First-principles data

- ZrSn2O6 (P-31m): GGA-PBEsol mean electron mass 0.37 m_e
- NbRh2Cu3Al2 (P3m1): rSCAN density of states within about 0.2 eV of the Fermi level 0.455 states/eV per atom